DFT-HSE06 gives N replacing O near the amorphous SiO₂/amorphous InGaZnO₄ interface (structural model 2) (depth in a-InGaZnO₄ = 3.5 Å, relative to interface 1) (remark: one site in one model; this method missed its lab check) a thermodynamic charge-state transition energy (+1/-1) measured from the valence band top of amorphous InGaZnO₄ of 1.24 eV.